Calculated properties

| formula | functional | remark | electronic reaction energy [eV] | reaction free energy with each gas at 1 bar (200 °C) [eV] | reaction free energy with each gas at 1 bar (300 °C) [eV] | reaction free energy with each gas at 1 bar (400 °C) [eV] |
|---|---|---|---|---|---|---|
| reaction Mo(C6H6)(CO)3(g) → Mo(s) + C6H6(g) + 3 CO(g) | optB88-vdW//rev-vdW-DF2 | this method missed its lab check, putting depositions too far uphill | 2.28 | 0.02 | -0.41 | -0.84 |
| the reaction RuCl2(CO)3(g) + O3(g) → Ru(s) + 3 CO2(g) + Cl2(g) | optB88-vdW//rev-vdW-DF2 | this method missed its lab check, putting depositions too far uphill | -6.84 | -7.76 | -7.96 | -8.15 |